Calculated properties

InGa3P2Sb2 (space group P3m1), on the lattice of InAl3P2Sb2 by DFT-PBEsol → electronic DOS in a window of about ±0.2 eV centered on the Fermi energy 0.047 states/eV per atom
TiNb2Mo3 (space group Cmm2), +3.6% biaxial strain in the (100) plane by DFT-r2SCAN → electronic DOS in a window of about ±0.2 eV centered on the Fermi energy 1.024 states/eV per atom, energy relative to the unstrained structure 40.47 meV atom⁻¹, direction-averaged in-plane stress σ_ip (positive for tension) 10.28 GPa
MgYPtGe2 (space group I-4m2) by DFT-r2SCAN → electronic DOS in a window of about ±0.2 eV centered on the Fermi energy 0.202 states/eV per atom, G_H 56.38 GPa, VRH-averaged elastic modulus E 143.9 GPa, single-crystal elastic constant C11 169.3 GPa, single-crystal elastic constant C12 70.48 GPa, single-crystal elastic constant C13 73.96 GPa
MgTi2Cu3 (space group P4/mmm), on the lattice of MgTi2Pd3 by DFT-r2SCAN → electronic DOS in a window of about ±0.2 eV centered on the Fermi energy 0.724 states/eV per atom, spin polarization near the Fermi level 13.14 %, maximum local spin moment 0.798 μ_B